Calculated properties

formula & symmetry & case & method & remark & result \\
\hline
gaseous RhCp(cod) & - & name: (1,5-cyclooctadiene)(cyclopentadienyl)rhodium & binary-encounter-Bethe (BEB) theory on G0W0 levels//ωB97X-D3(BJ) & not checked against measurements & maximum total EI cross section 42.5 Å²; electron ionization (EI) cross-section peak energy 70 eV \\
O interstitial near the amorphous ZrO$_{2}$/amorphous Al$_{2}$O$_{3}$ interface & - & d = 3.2 Å from interface 2 into a-ZrO$_{2}$, bonding: 2 O (q = +2), 3 Zr (q = -2), E$_{F}$ = VBM of a-ZrO$_{2}$, reference: molecular O$_{2}$ & r2SCAN & one site in one model; its depth differs with its charge; not checked against measurements & ΔE$_{f}$, charge state +2 -0.12 eV \\
polar o-phase (Pca21) HfO$_{2}$ (100) film with 6 layers of metal ions and vacuum on both sides & - & P ∥ c, 2 HF(ads) per face, 25 Å² cell & HSE06 on r2SCAN+rVV10 geometries & not checked against measurements; the bare film is only metastable; sensitive to the arrangement of H & ΔIP vs. bare film (bulk VBM reference, mean of both surfaces) -0.39 eV \\
Rh(EtCp)(chd) adsorbed on Rh(111) precovered with 7.6 O per nm² & - & 1.57 nm² cell, chd: 1,3-cyclohexadiene & rev-vdW-DF2 & the layer rearranges into a lower form than its reference; includes a transfer of charge that depends on the cell, and is probably overstated; the layer has a lower arrangement that the search missed; the search may have missed a lower arrangement of the layer & r$_{max}$(C–C), adsorbate-internal bonds 1.55 angstrom; longest Rh-C bond length in the adsorbate 2.27 angstrom \\
amorphous Co35Mo65 & - & melt-quenched, begun with parallel moments & LDA on PBEsol geometries & a learned potential made the glass & DOS at E$_{F}$ 1.1 states/(eV atom) \\
bare Mo(110) slab & - & surface Mo atom (bonded to 10 Mo, and to 2 C of the adsorbate; 0.1 Å above the adsorbate-free surface's top heavy atom) beside intact adsorbed 2,2,6,6-tetramethyl-3,5-heptanedione (enol), adsorption density 0.65 nm⁻² & r2SCAN+rVV10 & - & lower end of the Mo–Mo bond-length range 2.63 angstrom; longest Mo–Mo bond length 3.20 angstrom; shortest Mo–C_ads bond distance 2.19 angstrom; Mo-C bond length to adsorbate (max) 2.44 angstrom \\
sapphire (Al$_{2}$O$_{3}$) & - & zinc substitutional on aluminum complexed with a magnesium substitutional on aluminum, charge -1, spin 1/2, about C1 symmetry, nucleus: O with 3 Al at 1.82 to 1.96 Å and 1 Mg at 2.09 Å, 2.73 Å from the atom with the most spin & r2SCAN on HSE06 geometries & HSE06, which gave the structure, may spread the hole too far & Voronoi spin population of the atom 0.068 electrons \\
an O vacancy near the interface of GeO2 on Ge(001) & - & 1.9 Å into the amorphous GeO2 from interface 1, total charge 0, reaction: Ge-Ge + H2O → Ge-OH + H-Ge & RPBE & one path at one site in one model; may include a change elsewhere in the stack; the products have a lower arrangement; not checked against measurements & energy of the final state with respect to the neutral site plus free H$_{2}$O 1.00 eV \\
amorphous In-Zn-O with In:Zn = 1:2 & - & O atom (bonded to 1 In and 3 Zn; 3.68 Å from the defect) at interstitial H (charge -1; as a hydroxyl; nearest metals Zn at 2.2 Å, Zn at 2.4 Å, Zn at 2.5 Å, In at 2.7 Å and In at 2.7 Å) & r2SCAN & not checked against measurements; a learned potential made the glass; metals trap two of the electrons, and in HSE06 such forms are almost never as stable as charge +1; includes a lasting rearrangement of the glass; without the cell's charged background, about 0.2 eV higher per unit of positive charge; with the core hole its sign may differ & initial-state contribution to the O 1s binding energy shift from the average over O atoms in the defect-free film 0.16 eV; initial-state oxygen 1s core-electron binding energy minus that of the same atom without the defect 0.09 eV \\
cubic In$_{2}$O$_{3}$ & - & missing indium atom complexed with a gallium substitutional on indium, lowest-energy structure taken separately for each charge & HSE06 & an unsure charge correction; its two charges lie on unlike sites or axes; not checked against measurements & d(E$_{T}$ − E$_{V}$)/dp, -1/-3 level 29 meV/GPa; pressure coefficient of the (-1/-3) transition level relative to the conduction band, as depth below the CBM 8 meV/GPa \\
dissociation of adsorbed COOH into adsorbed CO and OH on the Al-terminated Ni$_{2}$Al$_{3}$(10$\bar{1}$1) surface & - & - & rev-vdW-DF2 & - & breaking C-O bond distance at the TS 1.53 angstrom; ν$_{imag}$ of the transition state (magnitude, slab frozen) 114 cm^-1; net Bader charge of the adsorbate at the transition state -1.14 e; ZPVE correction to the forward barrier height -0.06 eV \\
CeO$_{2}$ & Fm$\bar{3}$m, #225 & cleavage along the (110) plane, CaF2-type, interlayer spacing of 1.92 Å at the cleavage plane, mixed Ce–O termination on both faces & r2SCAN & on a k-mesh that may miss the band edges & computed energy gap E$_{g}$ after rigid separation to a large distance 1.46 eV \\
ZnSe (F-43m) with Na on 3.12% of the Zn sites (6.9×10²⁰ cm⁻³) & - & periodic array of neutral dopants, at the undoped r2SCAN lattice, no spin-orbit coupling & LAK on r2SCAN geometries & the same calculation in HSE06 missed its lab check & shift of the absorption edge to higher energy 0.274 eV; m*$_{opt}$ (holes) 0.801 m_e; unscreened plasma energy ħω_p 1.09 eV \\
regular near-interface Si–Si bond in SiO$_{2}$/Si(001) model 2 & - & 1.9 Å into the Si from interface 1, total charge 0, reaction: Si-Si + NH3 → Si-NH2 + H-Si & r2SCAN+rVV10 & one path at one site in one model; an end point may not be fully relaxed; the path dips below its start; not checked against measurements & initial-state energy relative to the isolated neutral site and gas-phase NH$_{3}$ -0.20 eV \\
bare InP(110) & - & F atom (bonded to P of the surface) of reacted SF6 (split into F3S (with no bond to the surface), 2 × F (on In) and F (on P)), coverage 0.68 per nm² & PBEsol ΔSCF on r2SCAN+rVV10 geometries & its lab check passed, but had no case like this; other products may be lower & F 1s BE (vs. E$_{vac}$ of the adsorbate-free surface, one-point calibration to experiment) 690.71 eV \\
bare Co(0001) slab & - & surface Co atom (bonded to 9 Co, and to Cl and Al of the adsorbate; level with the adsorbate-free surface's top heavy atom) beside intact adsorbed AlMe2Cl, adsorption density 1.19 nm⁻² & PBEsol ΔSCF on r2SCAN+rVV10 geometries & its lab check passed, but had no case like this; partly dissociated, with a bond stretched by over 18%; at best metastable, as a reacted form is lower; about the mean of a spin-split line & Co 2p3/2 CLS relative to the substrate component -0.17 eV \\
α-quartz SiO$_{2}$ & P3$_{2}$21, #154 & germanium substitutional on silicon complexed with a carbon substitutional on silicon, μ$_{tot}$(q = 0) = 0 μB, μ$_{tot}$(q = -1) = 1 μB & r2SCAN & one charge is never the lowest (negative U); such energies were too low in their lab check & vertical photoionisation energy for electron release from charge state -1 3.46 eV; E$_{em}$^vert (h⁺ capture, initial q = -1) 3.15 eV \\
Cu in place of one N atom in the top plane of the N-terminated ε-TaN(10-11) surface & - & Cu relaxes off the site & rev-vdW-DF2 & metastable, as the impurity lies lower away from the site & Δz of Cu from the topmost clean-surface atoms (positive outward) 0.95 angstrom; shift of Cu from its lattice site 0.98 angstrom; shortest Cu–Ta distance 2.58 angstrom; shortest Cu–N distance 3.00 angstrom; net charge on copper (Bader partitioning) -0.49 e; maximum host-atom displacement 0.08 angstrom \\
HfZrO$_{4}$ & Pc, #7 & cobalt substitutional on hafnium, polar orthorhombic phase, Hf and Zr in alternate (001) planes, charge -1, spin 2, about C1 symmetry, nucleus: O with 2 Zr at 2.00 to 2.13 Å and 1 Co at 2.01 Å, 2.01 Å from the atom with the most spin & HSE06 & - & ¹⁷O principal hyperfine coupling constant (smallest in magnitude) -9.03 MHz; ¹⁷O HFC principal value A$_{ii}$ (second largest in magnitude) -10.4 MHz; principal component of A(¹⁷O) with the largest absolute value -24.6 MHz; core-polarization contribution to the ¹⁷O isotropic hyperfine coupling constant 3.99 MHz \\
Ce(C$_{3}$H$_{6}$NO$_{3}$)(H$_{2}$O)$_{6}$²⁺ (aq) & - & capped square antiprismatic, doublet, ligand bound by 1 alcohol OH, 1 amine N and 1 carboxyl O, protonated at coordinated alcohol O; ligand, in any protonation state: L-serinate & B3LYP-D4/C-PCM with no outer waters & - & highest vibrational wavenumber in the harmonic approximation 3841 cm^-1 \\
aqueous redox couple [WO$_{2}$Cl(OH)$_{2}$(H$_{2}$O)]⁻/[WOCl(OH)$_{3}$(H$_{2}$O)]⁻, written as [WO$_{2}$Cl(OH)$_{2}$(H$_{2}$O)]⁻ + H⁺ + e⁻ ⇌ [WOCl(OH)$_{3}$(H$_{2}$O)]⁻ & - & - & r2SCAN-D4/SMD//B3LYP-D4 with no outer waters & the same calculation in ωB97M-V/SMD missed its lab check; the method's mean absolute error on like measurements is 0.26 V & standard reduction potential E° versus the standard hydrogen electrode -0.76 V \\
product complex of the gas-phase protolysis Rh(EtCp)(cod) + N2H4 → Rh(NH2NH)(cod) + EtCpH & - & singlet; EtCpH: 1-ethylcyclopentadiene, cod: 1,5-cyclooctadiene & ωB97M-V//ωB97X-D3(BJ) & not checked against measurements & enthalpy at 298 K with respect to the infinitely separated reactants 99.8 kJ/mol \\
H loss from SiH$_{3}$N(CH$_{3}$)$_{2}$* to give SiH$_{2}$N(CH$_{3}$)$_{2}$* and H* on the Si-terminated (110) facet of Mo$_{3}$Si already carrying 7.4 Br adatoms per nm² & - & 1.35 nm² of surface per periodic cell & harmonic transition-state theory on rev-vdW-DF2 & this method missed its lab check on clean surfaces' barriers; getting through the layer probably has a higher barrier; may be too fast, as any rise to the separated fragments isn't counted & log10 k$_{f}$(200 °C) in s⁻¹ 0.4; log10 k$_{f}$(300 °C) in s⁻¹ 2.0; log10 k$_{f}$(400 °C) in s⁻¹ 3.0; log10(s$_{r}$) at 300 °C, with s$_{r}$ the reactive sticking coefficient without blocking by the layer -10.9 \\
bare monoclinic ZrO2(001) & - & etch step *Zr + *OH + HCl(g) → *Zr-Cl + H2O(g) (HCl turning OH into H2O; once the site has reacted with 1 HCl), 1.07 nm² cell & transition-state theory on RPBE//r2SCAN+rVV10 & not checked against measurements; a lower path may exist; the reference surface relaxed to a lower form; the surface is metastable, as it has a lower form; this method's largest rise lies between other states & log base 10 of the number of barrier crossings per second per open site from the gas at 250 °C and 1 Torr 1.0; log base 10 of the number of barrier crossings per second per open site from the gas at 600 °C and 1 Torr 1.6 \\